Simulation summary

DFT (LDA) predicts that NiRhPdGa (space group F-43m) has an atomic volume of 12.7 A^3/atom.